First-principles data

Compound & System & Functional & Displacement of the most displaced slab atom as the departing SiF₃ clears the surface [Å] \\
\hline
Si(111):H (1 H per top Si) + 2.6 HF/nm² & recoil ejection of SiF3 from the surface, one run with SiF₃ recoiling as a unit at an initial 5.535 eV along the outward normal, bound to the surface by 1 Si–Si bond, its Si starting 0.65 Å below the uppermost atom, 1.15 nm² supercell at 0 K & r²SCAN molecular dynamics & 2.00 \\